Computed values

According to GGA-PBEsol, Ag GB diffusion in fcc Rh (along the Σ7 (321)[1̄11] symmetric tilt GB) (remark: the same calculation in r2SCAN missed its lab check) has a segregation energy from its most stable site in bulk Rh (negative if bound) of -0.29 eV.